Simulation summary

Crystal	Symmetry	Theory	Electrons per atom (filled shells, S 3p)	Band centre from the Fermi level (filled shells, S 3p) [eV]
rhombohedral Ag3Mn3VS8	R-3m, no. 166	r²SCAN	4.8	-3.53